PET-OMat-S (machine-learned potential) gives Ga7AlSb8 in P-4m2 an average volume per atom of 30.0 Å³ per atom.